Simulation summary

Ti4MoWAl6 [C2/m]; r²SCAN; average distance from the Mo site to its 12 nearest neighbors 2.794 Å
ordered Sc0.75Ga0.25N [Cmmm, no. 65], (010) in-plane biaxial strain of -1%; WC; calculated electronic band gap 0.43 eV
L12 SnPd3, (001) in-plane biaxial strain of +2.4%; HSE; calculated electronic band gap 0.00 eV
MgCa3O [Pm-3m, no. 221]; DFT-LDA; V/N 22.6 Å^3/atom
SrSc2TiO6 [P-3m1]; ωB97X; calculated electronic band gap 8.07 eV
GeSO [Cm, no. 8]; r²SCAN+rVV10; average distance from S to its 3 nearest neighbors 2.334 Å; average distance from O to its 3 nearest neighbors 1.985 Å
PbCdSeTe [P3m1, no. 156], at 3 gigapascals; HSE06+D3(BJ); V/N 29.3 Å^3/atom
Fe3PtB2 [Fmm2]; PBEsol+DMFT; long-time d-shell moment in the paramagnet (maximum over sites) 1.553 Bohr magnetons; instantaneous d-shell moment (maximum over sites) 2.224 Bohr magnetons; m*/m_band 3.237